the RPA on formation and cohesion (on PBEsol's orbitals) run on Pd6In2B in Fm-3m, #225 finished: E_coh (RPA) = 4.04 eV/atom
the RPA on formation and cohesion (on PBEsol's orbitals) run on orthorhombic-I ZrO2 in Pbca, #61 finished: E_coh (RPA) = 7.23 eV/atom; vs observed: ZrO2 (monoclinic, P21/c): cohesive energy = 7.63 eV per atom (atomization enthalpy at 298 K, thermochemical cycle)
the RPA on formation and cohesion (on PBEsol's orbitals) run on CsCl-type LiAu in Pm-3m, #221 finished: E_coh (RPA) = 2.84 eV/atom, ACFDT-RPA formation energy = -0.50 eV/atom
the RPA on formation and cohesion (on PBEsol's orbitals) run on Li3In2 in R-3m, #166 finished: E_coh (RPA) = 2.14 eV/atom
the RPA on formation and cohesion (on PBEsol's orbitals) run on CsLiMoO4 in F-43m, #216 finished: E_coh (RPA) = 4.80 eV/atom, ACFDT-RPA formation energy = -2.20 eV/atom